DFT results

## gaseous Co(acac)(C4H6)⁻, quartet, anion of: (acetylacetonato)(butadiene)cobalt
ωB97X-D3(BJ) results
remark: a ground state's spin is unsure
O–Co–O angle: 89 °